Simulation summary

crystal	space group	functional	atomic volume [Å^3/atom]
ZrRu2Sn	Fm-3m	MACE-MPA-0 (machine-learned potential)	16.8